Simulation summary

crystal, space group, case, method, remark, result
"amorphous SiO2 with 4.1 OH per nm², carrying the product of O-H* + Mo(cht)(CO)3 → O-Mo(CO)3(cht·H)*", -, "reaction Mo(CO)3(cht·H)* + H2 → MoH(CO)3(cht·H)* + H* (with that H on an atom that held the fragment), surface cell area 1.45 nm²", optB88-vdW//r2SCAN+rVV10, not checked against measurements; a lower path may exist; one patch of a glass that a learned potential made; the reference surface relaxed to a lower form; the slab has a lower form, energy of the transition state with respect to the separated reactants 1.23 eV
Al(CH₃)F₂ adsorbed on the Al-terminated Al₃Ti(110) surface, -, -, detailed balance with unit sticking on r2SCAN+rVV10//rev-vdW-DF2, the same calculation in rev-vdW-DF2 missed its lab check on binding energies, log10 of the thermal desorption rate constant k_des in s⁻¹ at 200 °C -4.6; log10 of the thermal desorption rate constant k_des in s⁻¹ at 300 °C -0.8; log10 of the thermal desorption rate constant k_des in s⁻¹ at 400 °C 1.8
Ge + SH⁻ dissociation channel of gaseous Ge(SH)⁻, -, -, ωB97M-V//ωB97X-D3(BJ), not checked against measurements; an atom's spin-orbit lowering may be too small, D(0 K) 1.96 eV
gas-phase dissociative ionization e⁻ + Hguan → guan⁺ (rearranged) + H + 2 e⁻, -, "parent molecule: N,N'-diisopropyl-N'',N''-dimethylguanidine, guan: the neutral radical of the N,N'-diisopropyl-2-dimethylamidoguanidinato ligand", PBE0-D3(BJ)//ωB97X-D3(BJ), -, 0 K thermochemical threshold energy 9.46 eV
surface decomposition of SiCl₂I₂* to SiCl₂I* + I* on the Si termination of CoSi₂(111), -, -, RPBE//rev-vdW-DF2, "the reactant is unbound in this method, so this means little", "forward barrier Ea,fwd, referenced to the adsorbed reactant 0.57 eV"
Sc₂₀Al₈₀ in amorphous form, -, "melt-and-quench structure, atoms held fixed", PBEsol + Kubo-Greenwood, the same calculation in r2SCAN missed its lab check on glasses; a learned potential made the glass, ρ0 91.5 μΩ-cm
a-InGaZnO₄ slab with 6.9 surface OH per nm², -, "reaction HfCl4 → HfCl3* + Cl* at a full inhibitor layer of (dimethylamino)trimethylsilane (bound by SiMe3(NMe2) + H* → SiC3H9* + C2H7N; 3.4 per nm²), 1.16 nm² surface unit cell, gas-phase pressure of 10 Pa", transition-state theory on rev-vdW-DF2//r2SCAN+rVV10, "not checked against measurements; from a constrained structure, not a true saddle; one patch of a glass that a learned potential made; the product can fall back, so it assumes a further step that takes 1 s; the slab has a lower form; with estimated vibrations", "log10 of net reaction events per site per second at 150 °C, disregarding competing reactions -25.5; log10 of net reaction events per site per second at 250 °C, disregarding competing reactions -23.3; log10 of net reaction events per site per second at 350 °C, disregarding competing reactions -21.8"
one oxygen atom incorporated on the nickel sublattice of NiAl at 0.2 Å below the Al/Ni-terminated (110) face, -, optimized geometry has O off its nominal site, rev-vdW-DF2, "this method missed its lab check on pure metals; metastable, as the impurity lies lower away from the site", substitution energy E_sub with μ_O = E(H₂O) − E(H₂) in the gas phase and μ_Ni from FM bulk Ni 0.19 eV; segregation energy ΔE_seg referenced to a like site 4.2 Å beneath the surface (negative values favour this site) -0.90 eV
the aqueous cleavage of the Sn-O bond of Sn(OH)3-OSn(OH)2CH3 (a cluster model of a tin-oxo resist) by HF, -, "3 further explicit waters, etchant at 1 mol/L, a path on which the metal first binds the new group", PBE0-D3(BJ)/SMD//B3LYP-D4, "this method missed its lab check; the change with temperature is unreliable; rough, as its top isn't a saddle; the metal has fewer neighbors than in many solids, so may react far more easily than its film; the metal may hold too few waters; ωB97M-V's barriers on metals are below measured ones; forms with a further bridge, which can be much lower, were left out", "log₁₀(k_TST/s⁻¹) per bond (80 °C, [etchant] = 1 M) 7.9"
Cu, Fm-3m, "under a constant hydrostatic tension of 2 GPa, in tension along [111], other stresses relaxed, stress and strain counted from the hydrostatic state", r2SCAN, past the first instability in r2SCAN, transverse strain perpendicular to the loading direction and to [1-10] at 12.5% tensile strain -2.1 %; transverse strain perpendicular to the loading direction and to [1-10] at 15% tensile strain -2.3 %; transverse strain perpendicular to the loading direction and to [1-10] at 15.6% tensile strain -2.4 %; transverse strain perpendicular to the loading direction and to [1-10] at 16.2% tensile strain -2.5 %; transverse strain perpendicular to the loading direction and to [1-10] at 17.5% tensile strain -2.6 %; transverse strain perpendicular to the loading direction and to [1-10] at 20% tensile strain -2.8 %
"monoclinic Hf₀.₅Zr₀.₅O₂, space group P21/c, doped with zinc (3.12% of cation sites) and containing 1.56% compensating oxygen vacancies", -, "in-plane lattice fixed to the polar phase's (111) plane at -2% biaxial strain, most stable orientation of this phase, one Zr₁₆Hf₁₅ZnO₆₃ special quasirandom structure", r2SCAN+rVV10, not checked against measurements; the monoclinic phase is strongly distorted, "mean static k value at fixed strain 22.7; εr,⊥ (static, clamped), long axis ~55° and twofold axis ~55° to the film's normal, normal within its acute angle 21.1; mean optical dielectric constant 4.70; lowest principal clamped static permittivity ε^S 16.5; intermediate principal low-frequency dielectric constant at constant strain, ionic plus electronic 21.4; maximum principal value of the clamped static dielectric tensor (constant strain) 30.2"
a-InGaO (In:Ga = 1:5), -, "O atom (bonded to 3 Ga; 2.59 Å from the defect) at an O vacancy (charge 0; the missing O was bonded to 3 Ga; nearest metals Ga at 1.5 Å, Ga at 1.6 Å, Ga at 2.3 Å, In at 3.1 Å and Ga at 3.4 Å)", r2SCAN, not checked against measurements; a learned potential made the glass; with the core hole its sign may differ, "O 1s binding energy shift in the initial-state approximation, relative to the O mean in the pristine film 0.54 eV; O 1s binding energy shift in the initial-state approximation, relative to the same atom without the defect 0.29 eV"
aqueous-phase silicon–nitrogen bond hydrolysis assisted by HF in silicon nitride modeled as the SiF₃-N(SiH₃)₂ cluster, -, "3 added explicit waters, c(etchant) = 1 mol/L, along the associative path", r2SCAN-D4/SMD//B3LYP-D4, "this method missed its lab check; in ωB97M-V/SMD it lies below a neighboring minimum, so is no barrier from that side", "ΔG(TS4) vs. separated reactants (H transfer, 25 °C) -28.1 kJ mol⁻¹"
CH₃NH* dissociation into CH₃* and NH* on Mo(321), -, -, rev-vdW-DF2, -, "length of the breaking C-N bond in the transition state 2.06 angstrom; absolute value of the transition-state imaginary frequency, frozen slab 551 cm^-1; Bader charge on the adsorbate in the transition state (net) -0.75 e; zero-point energy correction to the forward activation energy -0.15 eV"
elementary step ScHCl₂* + H* → ScCl₂* + H₂* on Al/Sc-terminated Al₃Sc(111), -, -, harmonic transition-state theory on RPBE//rev-vdW-DF2, "the saddle is only one stage's, and another may be higher; DFT didn't follow the whole path", "log10 of the forward rate constant in s⁻¹ at 200 °C, per site at unit coverages 4.4; log10 of the forward rate constant in s⁻¹ at 300 °C, per site at unit coverages 6.0; log10 of the forward rate constant in s⁻¹ at 400 °C, per site at unit coverages 7.1; base-10 logarithm of the per-site reverse rate constant in s⁻¹ at 300 °C and unit coverages 8.7"
HCOOH* + F* → HCOO* + HF* on Ru(0001), -, -, harmonic transition-state theory on rev-vdW-DF2, this method missed its lab check on barriers; a lower minimum lies just before the saddle, "log10 of the forward rate constant in s⁻¹ at 200 °C, per site at unit coverages 13.0; log10 of the forward rate constant in s⁻¹ at 300 °C, per site at unit coverages 13.1; log10 of the forward rate constant in s⁻¹ at 400 °C, per site at unit coverages 13.1"
"tetragonal (P42/nmc) HfO2 with Y on 12.5% of the cation sites and compensating vacancies on 3.12% of the O sites, with the dopants filling adjacent cation planes in turn, normal to the polar phase's a axis", -, unstrained Hf₂₈Y₄O₆₂ supercell, r2SCAN+rVV10, "this method missed its lab check; the tetragonal cell is distorted, and is tetragonal only on average", "energy difference from the polar Pca2_1 phase, E − E(Pca2_1) -20.1 meV per formula unit"
one Pd atom on free-standing graphene with a single C vacancy whose 3 rim atoms are replaced by N, -, where it lands, r2SCAN+rVV10, this method missed its lab check, distance from the sheet's mid-plane 1.62 angstrom
reaction SiHCl* → SiCl* + H* on Si-terminated ZrSi2(021) (axes c < a < b), -, -, harmonic transition-state theory on rev-vdW-DF2, "this method missed its lab check on barriers; the barrier may be too low, as DFT didn't follow the whole path", "200 °C forward rate constant, log10(k/s⁻¹) 11.9; 300 °C forward rate constant, log10(k/s⁻¹) 12.0; 400 °C forward rate constant, log10(k/s⁻¹) 12.1; base-10 logarithm of the per-site reverse rate constant in s⁻¹ at 300 °C and unit coverages 6.4"
freestanding (010)-oriented monoclinic HfO₂ (P21/c) thin film with a thickness of 6 cation layers, -, "2 N substituted for 3 O, 1× per 26 Å² surface cell on each side", r2SCAN+rVV10, not checked against measurements; the k-mesh can miss a band edge, VBM depth below the mean vacuum level of the two faces 7.40 eV; Eea averaged over the two sides 4.55 eV; computed band gap Eg (counting any surface states) 2.85 eV
gas-phase ion-pair formation e⁻ + Ir(allyl)(CO)2 → Ir(CO)2⁻ + allyl⁺ + e⁻, -, -, r2SCAN-D4//ωB97X-D3(BJ), not checked against measurements, 0 K thermochemical threshold energy 9.46 eV
gaseous ZnEt2(NHMe2), -, -, PBE0-D3(BJ), -, Zn-C bond length (central atom to ligand) 1.966 angstrom; Zn-N bond length (central atom to ligand) 2.324 angstrom; intrinsic atomic orbital charge on the central Zn 1.21 e; central-atom Zn charge from Bader charge analysis 0.84 e
the gas-phase reaction YCp2(SMe) → YCp2 + SMe, -, -, PBE0-D3(BJ), not checked against measurements, "reaction enthalpy for bond cleavage at 298 K 374.5 kJ mol⁻¹; ΔrS(298 K, 1 bar) 165 J/(mol K)"
gaseous Rh(MeCp)2⁻, -, "triplet, anion of: bis(methylcyclopentadienyl)rhodium", r2SCAN-D4//ωB97X-D3(BJ), a ground state's spin is unsure, "singlet–triplet splitting ΔEST (singlet minus triplet, no ZPE) 0.02 eV"
"Si dangling bond with mixed back-bonding (two C, one N) near nitrided-SiO₂-covered 4H-SiC(11-20)", -, "0.6 Å into the 4H-SiC from interface 1, total charge +1, reaction: Si-H + H in a bond of the channel → bare Si + H2", HSE06, one path at one site in one model; the bonds that change differ from those named; this method missed its lab check, "energy of the initial state relative to the neutral dangling bond alone, H2 in the gas and a hole at the valence edge of 4H-SiC -1.37 eV; energy of the transition state relative to the neutral dangling bond alone, H2 in the gas and a hole at the valence edge of 4H-SiC -0.55 eV; energy of the final state relative to the neutral dangling bond alone, H2 in the gas and a hole at the valence edge of 4H-SiC -1.55 eV"
α-Ga₂O₃, #167, "substitutional Al on the Ga site, chemical potentials referenced to the elemental phases", rev-vdW-DF2 with HSE06 band edges, not checked against measurements, defect formation energy with EF halfway between the VBM and CBM -3.05 eV; favoured charge state with the Fermi energy at the middle of the band gap 0.00 e
the gas-phase dissociation NMe2Pr → CH2NMe2 + C2H5, -, "parent molecule: N,N-dimethylpropylamine", ωB97M-V//ωB97X-D3(BJ), not checked against measurements, "bond strength (BDE, 0 K) 3.34 eV"
"amorphous mixed oxide of indium, gallium and zinc in the atomic proportions 3:1:2", -, "In atom (with a share of the trapped electrons; neighbours O at 2.15, 2.27, 2.36 and 2.39 Å; nearest metal Zn at 2.91 Å; 2.65 Å from the defect) at interstitial H (charge -1; as a hydroxyl; nearest metals Zn at 2.3 Å, Zn at 2.5 Å, In at 2.6 Å, In at 2.6 Å and In at 2.9 Å)", LAK on r2SCAN geometries, "such values missed their lab check, which had only other elements; a learned potential made the glass; it may ionize in a larger cell; metals trap two of the electrons, and in HSE06 such forms are almost never as stable as charge +1", ¹¹⁵In quadrupole coupling C_Q (eQV_zz/h) -217 MHz; asymmetry parameter η of the electric field gradient tensor 0.42
freestanding (-101)-oriented monoclinic ZrO₂ (P21/c) thin film with a thickness of 8 cation layers, -, surface loading of 2 H₂O for every 35 Å² of each face, r2SCAN+rVV10, not checked against measurements; sensitive to the arrangement of H; the k-mesh can miss a band edge, VBM depth below the mean vacuum level of the two faces 6.61 eV; Eea averaged over the two sides 2.38 eV; computed band gap Eg (counting any surface states) 4.23 eV
"V_O defect in the interface region of a-SiO₂ on a-InGaZnO₄, interface model 2", -, "1.8 Å into the amorphous SiO2 from interface 1, total charge 0, reaction: Si-Si + HF → Si-F + H-Si", RPBE, one path at one site in one model; may include a change elsewhere in the stack; the reactants have a lower arrangement; not checked against measurements, "EIS − E(site⁰) − E(HF, gas) 0.26 eV"
tetragonal (P42/nmc) HfO₂ co-doped with 3.12 at.% Al and 3.12 at.% V (cation basis), -, "zero stress, one Hf₃₀AlVO₆₄ special quasirandom structure (SQS)", LDA, "not checked against measurements; the tetragonal cell is distorted, and is tetragonal only on average", mean optical dielectric constant 5.23
oxygen vacancy in amorphous gallium–zinc oxide (Ga:Zn atomic ratio 1:2), -, "156-atom cell, configuration 4", DD-PBE0 + transition-state theory with r2SCAN prefactors, a learned potential made the glass; not checked against measurements; the highest saddle's energy is only estimated, "diffusion activation energy of the defect (charge state +2, 100–400 °C) 1.97 eV; log10 of the diffusion pre-exponential factor D0 in cm²/s, charge state +2, 100 to 400 °C 0.2"